r²SCAN run on tantalum at the Σ13 (431)[-111] symmetric tilt boundary of face-centered cubic Cu, most stable solute configuration, Γ = 1/0.98 atoms/nm² finished: shortest Ta-Cu distance from the solute = 2.57 Å, Bader charge of the Ta solute = 1.24 e, Voronoi volume of the Ta solute = 14.4 Å³